Calculations on Pd substituting for Cu in CuCNS [P63mc] (1 in 8) with PBEsol+SOC (remark: doubtful) yield a net μ_spin per cell of 0.178 Bohr magnetons, a maximum local spin moment of 0.061 Bohr magnetons and a magnitude of the largest atomic orbital magnetic moment of 0.033 Bohr magnetons.
With DFT-PBEsol, we obtain for As substituting for Se in Cd2SeTe [Pmc21] (1 in 8) (remark: doubtful) a net μ_spin per cell of 0.244 Bohr magnetons and a maximum local spin moment of 0.051 Bohr magnetons.
With DFT-r2SCAN, we obtain for Cl substituting for O (2-fold site) in α-UO3 [P-3m1] (1 in 27) a net μ_spin per cell of 1 Bohr magnetons and a maximum local spin moment of 0.739 Bohr magnetons.
With DFT (LDA), we obtain for a neutral missing indium atom (v_In) (site 1 of 3) in In₃Ga₃As₂Sb₄ [P3m1, #156] (36-atom simulation cell) (remark: doubtful) a net μ_spin per cell of 0.000 Bohr magnetons and a maximum local spin moment of 0.000 Bohr magnetons.
Calculations on a neutral Mg-on-U antisite in Ba2MgUO6 [Fm-3m] (40-atom cell) with PBEsol+U+D3(BJ)-ATM yield a net μ_spin per cell of 4 Bohr magnetons and a maximum local spin moment of 0.406 Bohr magnetons.
Calculations on substitutional copper on the silicon site (Cu_Si) in cubic perovskite SrSiO₃ (1 out of 8) with DFT-PBEsol (remark: doubtful: the moment doesn't fit the electron count, so bands are partly filled on this k-mesh) yield a net μ_spin per cell of 2.26 Bohr magnetons and a maximum local spin moment of 0.946 Bohr magnetons.
Calculations on a neutral As vacancy in Ba4Au2AsP [P2/m] (32-atom cell) with AM05 (remark: doubtful) yield a net μ_spin per cell of 0.000 Bohr magnetons and a maximum local spin moment of 0.000 Bohr magnetons.
Calculations on substitutional zinc on the aluminum site (Zn_Al) in Mn₂CoAl [F4̄3m, #216] (12.5% Zn substitution) with vdW-DF-cx (remark: doubtful: the run may have ended in a false, metastable or unconverged electronic or spin state) yield a net μ_spin per cell of 56.92 Bohr magnetons and a maximum local spin moment of 3.237 Bohr magnetons.
With DFT-PBEsol, we obtain for a neutral interstitial hydrogen atom (Hᵢ) in Ba₂VPO₇ [Cm, #8] (33-atom simulation cell) a net μ_spin per cell of 1 Bohr magnetons and a maximum local spin moment of 0.667 Bohr magnetons.
With DFT-PBEsol, we obtain for a neutral missing aluminum atom (v_Al) (site 2 of 2) in Ga₄Al₂NP₅ [P3m1, #156] (36-atom simulation cell) (remark: doubtful: the moment doesn't fit the electron count, so bands are partly filled on this k-mesh) a net μ_spin per cell of 0.607 Bohr magnetons and a maximum local spin moment of 0.104 Bohr magnetons.
Calculations on a neutral missing hydrogen atom (v_H) in β-HCoO₂ (64-atom simulation cell) with DFT-PBEsol yield a net μ_spin per cell of 1 Bohr magnetons.
With r2SCAN+rVV10, we obtain for substitutional copper on the hafnium site (Cu_Hf) in tetragonal SrHfO₃ [I4/mcm, #140] (1 out of 6) a net μ_spin per cell of 1 Bohr magnetons and a maximum local spin moment of 0.599 Bohr magnetons.
With DFT-r2SCAN, we obtain for Cd8PS5Te2 [P1] (close pair) (remark: doubtful: the moment doesn't fit the electron count, so bands are partly filled on this k-mesh) a net μ_spin per cell of 0.713 Bohr magnetons and a maximum local spin moment of 0.225 Bohr magnetons.
With DFT-HSE06, we obtain for a neutral missing uranium atom (v_U) in UPS [P4/nmm, #129] (24-atom simulation cell) a net μ_spin per cell of 13.99 Bohr magnetons and a maximum local spin moment of 1.817 Bohr magnetons.
With DFT-PBEsol, we obtain for Si substituting for P in SrBPO5 [P31] (1 in 9) (remark: doubtful: the cell isn't fully relaxed) a net μ_spin per cell of 0.977 Bohr magnetons and a maximum local spin moment of 0.104 Bohr magnetons.
Calculations on Lu substituting for Rh in A15 Cr3Rh [Pm-3n] (12.5% Lu) with EV93 (remark: doubtful) yield a net μ_spin per cell of 6.492 Bohr magnetons.
With DFT-PBEsol, we obtain for Sc substituting for Gd (site 1 of 3) in monoclinic Gd2O3 [C2/m] (8.33% Sc) a net μ_spin per cell of 77 Bohr magnetons and a maximum local spin moment of 6.856 Bohr magnetons.
Calculations on a neutral missing chlorine atom (v_Cl) in NaCl (32-atom simulation cell) with DFT (LDA) yield a net μ_spin per cell of 0.996 Bohr magnetons and a maximum local spin moment of 0.167 Bohr magnetons.
Calculations on Cl substituting for Se (site 5 of 6) in Ga7AlTe2Se6 [P3m1] (1 in 18) with r2SCAN+D3(BJ) (remark: doubtful) yield a net μ_spin per cell of 0.255 Bohr magnetons and a maximum local spin moment of 0.022 Bohr magnetons.
Calculations on a neutral missing germanium atom (v_Ge) in GeAl₂O₄ [Ama2, #40] (42-atom simulation cell) with DFT (LDA) yield a net μ_spin per cell of 0.000 Bohr magnetons.
With DFT-r2SCAN, we obtain for a neutral missing scandium atom (v_Sc) in ScMoO₄F [C2/m, #12] (28-atom simulation cell) (remark: doubtful: the cell isn't fully relaxed) a net μ_spin per cell of 3 Bohr magnetons and a maximum local spin moment of 0.735 Bohr magnetons.
Calculations on a neutral Li-on-Os antisite in LiOsCl6 [C2/m] (32-atom cell) with DFT-r2SCAN yield a net μ_spin per cell of 1 Bohr magnetons and a maximum local spin moment of 1.732 Bohr magnetons.
With DFT-HSE06, we obtain for substitutional sulfur on the chlorine site (S_Cl) (site 1 of 2) in FrAuCl₃ [I4/mmm, #139] (1 out of 24) a net μ_spin per cell of 1 Bohr magnetons.
With DFT-r2SCAN, we obtain for a neutral missing indium atom (v_In) (site 4 of 6) in In₆GaAlN₈ [Pm, #6] (32-atom simulation cell) a net μ_spin per cell of 3 Bohr magnetons and a maximum local spin moment of 0.691 Bohr magnetons.